First-principles data

When the reaction O-H* + Ni(dmap)2 → O-Ni(dmap)* + Hdmap (Ni(dmap)2 = bis(1-dimethylamino-2-propoxo)nickel) at a full inhibitor layer of (dimethylamino)trimethylsilane (bound by SiMe3(NMe2) + H* → SiC3H9* + C2H7N; 2.8 per nm²) on amorphous SiO2 surface with an OH density of 4.1 nm⁻² (1.45 nm² slab cell, gas phase at 10 Pa) is calculated with transition-state theory on r²SCAN+rVV10 (remark: not checked against measurements; crowded by its periodic images; from a constrained structure, not a true saddle; its electronic state is in doubt; one patch of a glass that a learned potential made; the final products' energy is unknown; the slab has a lower form; with estimated vibrations), the base-10 logarithm of the per-site net rate in s⁻¹ at 150 °C, assuming no competing reactions is -32.4, the base-10 logarithm of the per-site net rate in s⁻¹ at 250 °C, assuming no competing reactions is -27.1 and the base-10 logarithm of the per-site net rate in s⁻¹ at 350 °C, assuming no competing reactions is -23.5.
We ran rev-vdW-DF2//r²SCAN+rVV10 on MoO2Cl2 adsorbed on a full inhibitor layer of aniline (bound by aniline → C6H6N* + ½ H2; 3.5 per nm²), less one molecule per cell, on 0.50 ML O/W(110) in the (2×1) phase (3-fold hollow sites) (1.70 nm² periodic slab model) (remark: not checked against measurements) and found that its E_ads of the molecule (negative = bound) is -2.13 eV.
When MoO2Cl2 adsorbed on a full inhibitor layer of 2,2,6,6-tetramethyl-3,5-heptanedione (enol) (bound by Hthd → C11H19O2* + ½ H2; 1.7 per nm²), less one molecule per cell, on bare TiN(100) surface (1.78 nm² periodic slab model) is calculated with optB88-vdW//r²SCAN+rVV10 (remark: not checked against measurements; its electronic state is in doubt), the E_ads of the molecule (negative = bound) is -4.34 eV.
When bis(ethylcyclopentadienyl)ruthenium adsorbed on a full inhibitor layer of imidazole (bound by imidazole → C3H3N2* + ½ H2; 6.1 per nm²) on bare Cu(111) surface (1.48 nm² periodic slab model) is calculated with transition-state theory on optB88-vdW//r²SCAN+rVV10 (remark: not checked against measurements; with estimated vibrations), the activation energy for molecular desorption from the Arrhenius equation at 250 °C is 0.73 eV, the log10(k_des/s⁻¹) for molecular desorption at 150 °C is 9.5, the log10(k_des/s⁻¹) for molecular desorption at 250 °C is 11.2 and the log10(k_des/s⁻¹) for molecular desorption at 350 °C is 12.3.
When the reaction HfCl4 → HfCl3* + Cl* at a full inhibitor layer of butyl(dimethylamino)dimethylsilane (bound by SiMe2(nBu)(NMe2) + H* → SiC6H15* + C2H7N; 2.5 per nm²) on amorphous HfO2 surface with an OH density of 6.7 nm⁻² (1.19 nm² periodic slab model) is calculated with optB88-vdW//r²SCAN+rVV10 (remark: not checked against measurements; one patch of a glass that a learned potential made; the top may be a constrained point on the way into the layer; the top of the way in, as none of the reaction's own was located), the TS energy relative to separated reactants is 0.89 eV and the ΔE‡ shift of the TS level by the inhibitor (inhibited − uninhibited, best site on each) is 2.89 eV.
When the reaction C4H7O2* → C4H7O* + O* at a full inhibitor layer of butanoic acid (bound by nPrCOOH → C4H7O2* + ½ H2; 6.3 per nm²) on bare Ru(0001) surface (1.57 nm² periodic slab model) is calculated with transition-state theory on optB88-vdW//r²SCAN+rVV10 (remark: r2SCAN+rVV10 missed its lab check on layers' densities and losses; the products may lie far above their lowest places; with estimated vibrations), the log10(k_rev/s⁻¹) at 250 °C is 9.2.
When the reaction MoF6 → MoF5* + F* on bare Rh(111) surface (0.99 nm² slab cell, gas phase at 10 Pa) is calculated with transition-state theory on optB88-vdW//r²SCAN+rVV10 (remark: r2SCAN+rVV10 missed its lab check on sticking probabilities; its electronic state is in doubt; r2SCAN+rVV10's magnetism here may be an artefact), the Arrhenius activation energy at 250 °C, relative to the adsorbed state is 0.47 eV, the log10[k(250 °C)/s⁻¹] for the adsorbed precursor state reacting is 7.2, the log10(k_rev/s⁻¹) at 250 °C is 11.2 and the log10(r_fwd / s⁻¹) per site at 250 °C, reverse reaction neglected is 4.2.
When (2,4-dimethylpentadienyl)(ethylcyclopentadienyl)ruthenium adsorbed on hydroxylated monoclinic ZrO2(-111) facet bearing 4.5 bridging OH groups per square nanometer (1.33 nm² periodic slab model) is calculated with r²SCAN+rVV10, the change in the surface-normal dipole moment per cell on adsorption, positive if its positive end is on the vacuum side is 0.16 e Å, the ZPE correction to E_ads is 0.03 eV and the harmonic adsorption entropy at 250 °C and 1 bar is -196 J/(mol K).